{"formula": "CaPtSb", "sg": "Pnma", "case": "silicon substituting for antimony (Si_{Sb}), on 1 of 8 sublattice sites", "xc": "HSE06", "energy of substitution [eV]": 0.28}
{"formula": "Rb2CdF2Cl2", "sg": "I4/mmm", "case": "(100) facet, film 6.9 angstroms in thickness", "xc": "HISS", "valence band maximum below the vacuum level [eV]": 7.37}
{"formula": "BiInTe3", "sg": "P2_1/m", "case": "2D form, 1-layer slab", "xc": "rVV10", "electron affinity (EA) [eV]": 4.87}
{"formula": "MnFe2Co3", "sg": "Cmmm", "case": "(010) facet, film 8.0 angstroms in thickness", "xc": "SOGGA", "work function Φ [eV]": 4.93}
{"formula": "YIn3N4", "sg": "Pm-3m", "case": "neutral interstitial yttrium (Y_{i}), 32-atom simulation cell", "xc": "PBEsol", "largest host-atom relaxation distance [Å]": 2.698}
{"formula": "TaPt8", "sg": "I4/mmm", "case": "(001) facet, film 5.9 angstroms in thickness", "xc": "PBEsol", "work function Φ [eV]": 5.42}
{"formula": "Rh3Co", "sg": "P63/mmc", "case": "Au substituting for Rh, 1 in 18", "xc": "PBEsol", "remark": "doubtful: two programs disagree under PBEsol", "energy of substitution [eV]": 0.62}
{"formula": "KZrF5", "sg": "Immm", "case": "(001) surface, 9.1 Å film", "xc": "r2SCAN+D3(BJ)-ATM", "valence band maximum below the vacuum level [eV]": 9.91}
{"formula": "BaScCuSe3", "sg": "Cmcm", "xc": "PBEsol", "hole effective mass m_h* harmonically averaged over directions [m0]": 0.378}
{"formula": "CrIr2", "sg": "P-62m", "case": "neutral iridium monovacancy (V_{Ir}) (12-fold site), 27-atom simulation cell", "xc": "HSE06", "electronic DOS in a window of about ±0.4 eV centered on the Fermi energy [states/eV per atom]": 0.678}
{"formula": "BeSb2", "sg": "C2/c", "xc": "r2SCAN", "cell length a [Å]": 11.93, "b-axis length [Å]": 11.93, "c [Å]": 9.312, "conventional unit-cell parameter β [deg]": 108.6}
{"formula": "Ru3Rh", "sg": "P-6m2", "case": "Co substituting for Rh (site 2 of 2), 11.1% Co", "xc": "HSE06", "remark": "doubtful", "total magnetization of the cell [μ_B]": 0.745}